{"compound": "orthorhombic CaZnBr4", "space_group": "Cmcm, no. 63", "method": "r2SCAN+rVV10", "calcium electric field gradient (Vzz) [×10²¹ V/m²]": -1.20, "ηQ(Ca)": 0.26, "absolute value of eQV_zz/h at the calcium nucleus [MHz]": 1.18, "highest pure quadrupole resonance frequency of calcium [MHz]": 0.251, "zinc electric field gradient (Vzz) [×10²¹ V/m²]": -5.00, "ηQ(Zn)": 0.30}
{"compound": "orthorhombic C4H7N2O3PZn", "space_group": "P212121, no. 19", "method": "r2SCAN+rVV10", "average QTAIM atomic volume of Zn [Å^3]": 11.0, "average QTAIM atomic volume of C [Å^3]": 9.6, "average QTAIM atomic volume of P [Å^3]": 3.7, "average QTAIM atomic volume of O [Å^3]": 17.6, "average QTAIM atomic volume of N [Å^3]": 12.2, "average QTAIM atomic volume of H [Å^3]": 6.5}
{"compound": "orthorhombic SrPtS3", "space_group": "Pnma, no. 62", "method": "DFT (r2SCAN)", "number of electrons in occupied 5d states per Pt atom": 8.3, "barycentre of the filled part of the Pt 5d band referenced to the valence band edge Ev [eV]": -4.15, "number of electrons in occupied 3p states per S atom": 4.8, "barycentre of the filled part of the S 3p band referenced to the valence band edge Ev [eV]": -2.86}
{"compound": "orthorhombic Fe5B2", "space_group": "Cmmm, no. 65", "method": "DFT (r2SCAN)", "electronic density of states at the Fermi level N(EF) [per eV per atom]": 0.35}
{"compound": "C9H12N2O7S", "space_group": "P-1", "method": "r2SCAN+rVV10", "average volume per atom [Å³/atom]": 9.2}
{"compound": "monoclinic C16H12", "space_group": "P21/c, no. 14", "method": "r2SCAN+rVV10", "heat of formation [eV atom⁻¹]": 0.11}
{"compound": "orthorhombic NbNiRuPt", "space_group": "Pmmm, no. 47", "method": "DFT (r2SCAN)", "unscreened free-carrier plasma energy ħω_p [eV]": 4.20, "smallest eigenvalue of the unscreened plasma frequency tensor [eV]": 3.52, "lowest plasmon energy ħω_pl [eV]": 13.29, "solar energy absorption of an opaque layer [%]": 36, "daylight transmission at 10 nm thickness [%]": 9, "spectral width of the hyperbolic regime [eV]": 0.00}
{"compound": "LaPd5Ga2", "space_group": "Immm", "method": "DFT (r2SCAN)", "CIE 1976 lightness": 81, "a* value": -1, "b* (CIELAB color)": 0.00, "chroma C*": 1}